wurtzite GaN, boron-boron pair (B_Ga–B_Ga), charge +1, spin 1/2, about C1 symmetry, nucleus: Ga with 4 N at 1.93 to 1.99 Å, 4.36 Å from the atom with the most spin by DD-PBE0 on HSE06 geometries (remark: the isotropic part lacks core polarization) -> isotropic hyperfine parameter a(⁶⁹Ga) 37.8 MHz, dipolar hyperfine coupling T(⁶⁹Ga) (A∥ = A_iso + 2T) 7.85 MHz